Simulation summary

Y3Sc2Ge3 in P63/mcm by DFT-r2SCAN -> calculated VBM–CBM gap 0.00 eV